* Zr3SnO8 (I-42m): DFT-r2SCAN electronic permittivity by r2SCAN 4.94
* Mg2Mo3O8 (P63mc): DFT-r2SCAN electronic permittivity by r2SCAN 5.52